Hf6PtAl2 [No. 189] (biaxially strained by -2% in the (11-20) plane) was studied in HISS, where its density of electronic states g(E) within roughly 0.2 eV on either side of the Fermi level equals 0.503 states/eV per atom, its strain energy equals 12.37 meV atom⁻¹ and its average in-plane normal stress (+ tensile, − compressive) equals -5.133 GPa.
Within PET-OMAD-S (machine-learned potential), CoGe [Pnma] (-2% biaxial strain in the (010) plane) is found to have a strain energy of 3.219 meV atom⁻¹ and an average in-plane normal stress (+ tensile, − compressive) of -2.002 GPa.
Ag2Ga2GeO6 [C2/m] was studied in LDA, where its calculated bandgap energy equals 0.96 eV.
TaNiP [No. 194] was studied in r2SCAN, where its resistivity ρ at 300 K equals 91.4 micro-ohm cm.